We ran PBE on bcc Nb and found that its mean density of states in a window of roughly ±0.2 eV centred on E$_F$ is 1.532 states/eV per atom and its average Fermi velocity is 5.561 10⁵ m/s.
When OsB$_2$ (space group P6$_3$/mmc) is calculated with revPBE, the mean density of states in a window of roughly ±0.2 eV centred on E$_F$ is 0.328 states/eV per atom.
When Ni3Ti2S2 (space group R-3m) is calculated with PBE, the mean density of states in a window of roughly ±0.2 eV centred on E$_F$ is 0.970 states/eV per atom.
When Ti$_3$MoAl$_2$N$_2$ (space group P3m1) is calculated with PBEsol, the mean density of states in a window of roughly ±0.2 eV centred on E$_F$ is 0.432 states/eV per atom.
We ran AM05 on 3R-CaGe$_2$ (space group R-3m) and found that its mean density of states in a window of roughly ±0.2 eV centred on E$_F$ is 0.186 states/eV per atom and its average Fermi velocity is 4.492 10⁵ m/s.
We ran SCAN on Pb$_2$ZnSe$_2$Te (space group I4/mmm) (in the Pb$_2$SnSe$_2$Te lattice) and found that its mean density of states in a window of roughly ±0.2 eV centred on E$_F$ is 0.260 states/eV per atom.
We ran r2SCAN on L11 PtAg (space group R-3m) and found that its mean density of states in a window of roughly ±0.2 eV centred on E$_F$ is 0.385 states/eV per atom and its average Fermi velocity is 8.858 10⁵ m/s.
When L12 TiPd3 (space group Pm-3m) (+1.6% uniaxial strain along [001], other dimensions held) is calculated with PBEsol (remark: doubtful), the mean density of states in a window of roughly ±0.2 eV centred on E$_F$ is 0.331 states/eV per atom.
When SrZn5 (space group P6/mmm) (on the lattice of SrAg5) is calculated with r2SCAN, the mean density of states in a window of roughly ±0.2 eV centred on E$_F$ is 0.408 states/eV per atom, the unscreened plasma energy averaged over polarisation directions is 5.694 eV, the ab-plane unscreened plasma frequency is 5.341 eV, the bare c-axis plasma frequency ω$_p$,c is 6.340 eV, the orientation-averaged ρλ product is 13.41 10⁻¹⁶ Ω m² and the in-plane ρλ product is 14.34 10⁻¹⁶ Ω m².
When MgAu (space group P4/nmm) is calculated with SCAN, the mean density of states in a window of roughly ±0.2 eV centred on E$_F$ is 0.333 states/eV per atom and the average Fermi velocity is 9.667 10⁵ m/s.
When LaNi$_2$P$_2$ (space group I4/mmm) (in the CaNi$_2$P$_2$ lattice) is calculated with LDA, the mean density of states in a window of roughly ±0.2 eV centred on E$_F$ is 0.340 states/eV per atom.
When AgIn$_3$ (space group P-3m1) is calculated with PBE, the mean density of states in a window of roughly ±0.2 eV centred on E$_F$ is 0.443 states/eV per atom and the average Fermi velocity is 10.41 10⁵ m/s.
When alpha-Ta$_2$C (space group P-3m1) (+3% [0001] uniaxial strain) is calculated with PBEsol, the mean density of states in a window of roughly ±0.2 eV centred on E$_F$ is 0.223 states/eV per atom, the bare c-axis plasma frequency ω$_p$,c is 3.619 eV, the orientation-averaged ρλ product is 24.32 10⁻¹⁶ Ω m², the in-plane ρλ product is 25.64 10⁻¹⁶ Ω m², the ρλ along the c-axis is 22.05 10⁻¹⁶ Ω m² and the energy relative to the unstrained structure is 16.41 meV per atom.
We ran WC on TiWAlC (space group P-6m2) and found that its mean density of states in a window of roughly ±0.2 eV centred on E$_F$ is 0.548 states/eV per atom.
When AlB2-type NbB$_2$ is calculated with LDA+SOC, the mean density of states in a window of roughly ±0.2 eV centred on E$_F$ is 0.342 states/eV per atom and the average Fermi velocity is 8.205 10⁵ m/s.
We ran r2SCAN on B2 CoAl and found that its mean density of states in a window of roughly ±0.2 eV centred on E$_F$ is 0.343 states/eV per atom, its average Fermi velocity is 3.064 10⁵ m/s, its unscreened plasma energy averaged over polarisation directions is 3.818 eV, its ab-plane unscreened plasma frequency is 3.812 eV, its bare c-axis plasma frequency ω$_p$,c is 3.831 eV and its orientation-averaged ρλ product is 19.48 10⁻¹⁶ Ω m².